Computed values

* Pt₆NbTi (space group P4/mmm): DFT-r2SCAN titanium electric field gradient (Vzz) -0.83 ×10²¹ V/m², electric field gradient asymmetry η at the titanium nucleus 0.00, absolute value of eQV_zz/h at the titanium nucleus 4.94 MHz, highest ν_NQR(Ti) 1.06 MHz, niobium electric field gradient (Vzz) 0.93 ×10²¹ V/m², electric field gradient asymmetry η at the niobium nucleus 0.00
* PdSe₂ (space group Pnnm): DFT-r2SCAN selenium electric field gradient (Vzz) 31.9 ×10²¹ V/m², electric field gradient asymmetry η at the selenium nucleus 0.27
* Ca₄SiP (space group P4/mmm): DFT-r2SCAN phosphorus electric field gradient (Vzz) -0.34 ×10²¹ V/m², electric field gradient asymmetry η at the phosphorus nucleus 0.00
* SrYCoO4 (space group I4mm): r2SCAN+U strontium electric field gradient (Vzz) -3.45 ×10²¹ V/m², electric field gradient asymmetry η at the strontium nucleus 0.00, absolute value of eQV_zz/h at the strontium nucleus 25.5 MHz, highest ν_NQR(Sr) 4.24 MHz, yttrium electric field gradient (Vzz) -7.36 ×10²¹ V/m², electric field gradient asymmetry η at the yttrium nucleus 0.00